DFT results

optB88-vdW//rev-vdW-DF2 predicts that AlH2(Me-amd) adsorbed on Al-terminated Ni2Al3(10-11) (Me-amd: N,N'-dimethylacetamidinate) (remark: the same calculation in rev-vdW-DF2 missed its lab check on binding energies) has a harmonic free energy of adsorption at 10 Pa and 200 °C of -1.34 eV, a harmonic free energy of adsorption at 10 Pa and 300 °C of -0.99 eV and a harmonic free energy of adsorption at 10 Pa and 400 °C of -0.65 eV.
optB88-vdW//rev-vdW-DF2 predicts that CH2NH adsorbed on Al/Cu-terminated η2-CuAl(001) (axes b < c < a) (remark: the same calculation in rev-vdW-DF2 missed its lab check on binding energies) has a harmonic free energy of adsorption at 10 Pa and 200 °C of -0.94 eV, a harmonic free energy of adsorption at 10 Pa and 300 °C of -0.67 eV and a harmonic free energy of adsorption at 10 Pa and 400 °C of -0.40 eV.
optB88-vdW//rev-vdW-DF2 predicts that adsorbed atomic Cl on Al-terminated NiAl(100) (remark: the same calculation in rev-vdW-DF2 missed its lab check on binding energies) has a harmonic free energy of adsorption at 10 Pa and 200 °C of -3.33 eV, a harmonic free energy of adsorption at 10 Pa and 300 °C of -3.12 eV and a harmonic free energy of adsorption at 10 Pa and 400 °C of -2.92 eV.